Simulation summary

compound & space group & functional & volume [Å³ per atom] \\
\hline
SiC7 & P-43m & MEAM (force field) & 5.9 \\